Simulation summary

Q: What does r2SCAN give for the (0001) ScZn₂ surface (space group P6₃/mmc, hexagonal)?
A: The surface formation energy is 1.51 J/m2.

Q: What does PBEsol give for the (001) LaCo₉Si₄ surface (space group I4/mcm, tetragonal)?
A: The surface formation energy is 2.45 J/m2.

Q: What does r2SCAN give for the (11-20) surface of CsAu (space group P63/mmc)?
A: The surface formation energy is 0.09 J/m2.

Q: What does r2SCAN give for the (011) surface of Ti6CrFe5N2 (space group Imma)?
A: The surface formation energy is 2.28 J/m2.

Task: estimate the PBEsol result for the (0001) TiNb₄Te₂Se₆ surface (space group P6₃/mmc, hexagonal).
Answer: surface formation energy 0.70 J/m2

Task: estimate the r²SCAN+rVV10 result for the (310) surface of Cs3SbTe4 (space group I-43m) (remark: perhaps lowered by a distortion).
Answer: surface formation energy 0.26 J/m2

Q: What does r2SCAN give for the (101) Na₂BeSiO₄ surface (space group I4̄, tetragonal) (remark: may be polar)?
A: The surface formation energy is 0.99 J/m2.

Q: What does r2SCAN give for the (112̄0) Pd₂PtCuHg₂ surface (space group P3m1, trigonal)?
A: The surface formation energy is 1.05 J/m2.

Q: What does r2SCAN give for the (110) SrTa₂H₆ surface (space group Fd3̄m, cubic) (remark: perhaps lowered by a distortion)?
A: The surface formation energy is 1.09 J/m2.

Task: estimate the r²SCAN+U+rVV10 result for the (100) surface of CdMnGeO4 (space group Pnma).
Answer: surface formation energy 1.05 J/m2

Task: estimate the r2SCAN result for the (100) surface of HfOs (space group Pm-3m).
Answer: surface formation energy 3.02 J/m2

Task: estimate the r²SCAN+rVV10 result for the (331) MgHg₇Te₈ surface (space group F4̄3m, cubic).
Answer: surface formation energy 0.35 J/m2

Q: What does r2SCAN give for the (101̄1) NbBeB surface (space group P6̄m2, hexagonal)?
A: The surface formation energy is 3.33 J/m2.

Task: estimate the PBEsol result for the (10-11) surface of Bi3ZrIr4O14 (space group R-3m).
Answer: surface formation energy 1.14 J/m2

Q: What does r²SCAN+rVV10 give for a (001) slab of Co₂MnO₅(OH) (space group Cm, monoclinic)?
A: The surface formation energy is 1.53 J/m2.

Task: estimate the r2SCAN result for the (211) surface of Fe13Sn3 (space group Pm-3m) (remark: perhaps lowered by a distortion).
Answer: surface formation energy 1.76 J/m2

Q: What does r2SCAN give for the (102) surface of La2Co3CuGe4 (space group P-4m2)?
A: The surface formation energy is 1.25 J/m2.

Q: What does r²SCAN+rVV10 give for the (010) CdZn₂TeSe₂ surface (space group Cc, monoclinic)?
A: The surface formation energy is 0.42 J/m2.

Q: What does PBEsol give for the (10-12) surface of TiTa2W2B4C3 (space group P-6m2)?
A: The surface formation energy is 3.60 J/m2.

Q: What does r2SCAN give for the (130) CuMn₂S₃ surface (space group Ibam, orthorhombic) (remark: may be polar)?
A: The surface formation energy is 0.72 J/m2.

Task: estimate the r²SCAN+rVV10 result for the (112) KTlBr₄ surface (space group Pnna, orthorhombic).
Answer: surface formation energy 0.18 J/m2

Q: What does r2SCAN give for the (10-1) surface of ZrNb3Mn8 (space group Cm)?
A: The surface formation energy is 2.30 J/m2.

Q: What does r2SCAN give for the (101̄0) Y₃SiN₄F surface (space group P6₃mc, hexagonal)?
A: The surface formation energy is 1.22 J/m2.

Task: estimate the r2SCAN result for the (101) BaCdPF surface (space group P4/nmm, tetragonal).
Answer: surface formation energy 0.65 J/m2

Task: estimate the r2SCAN result for the (101) NaSrAs surface (space group P4/nmm, tetragonal).
Answer: surface formation energy 0.62 J/m2

Q: What does r2SCAN give for the (101) Pb₂Tc₃O₈ surface (space group P2/m, monoclinic) (remark: may be polar)?
A: The surface formation energy is 1.22 J/m2.

Q: What does r2SCAN give for the (221) ScIrZnGa surface (space group F4̄3m, cubic)?
A: The surface formation energy is 1.22 J/m2.

Task: estimate the r2SCAN result for the (110) Na₃FeAs₂ surface (space group Ibam, orthorhombic).
Answer: surface formation energy 0.49 J/m2

Task: estimate the r2SCAN result for the (001) CuAuGa₂Al₂ surface (space group P4mm, tetragonal).
Answer: surface formation energy 1.21 J/m2

Task: estimate the r2SCAN result for the (001) CuV₈O₂₀ surface (space group Pmm2, orthorhombic).
Answer: surface formation energy 0.11 J/m2

Task: estimate the r2SCAN result for the (01-12) surface of W2O3 (space group R-3c).
Answer: surface formation energy 2.12 J/m2

Task: estimate the r2SCAN result for the (210) Co₂Be surface (space group Pnma, orthorhombic).
Answer: surface formation energy 2.27 J/m2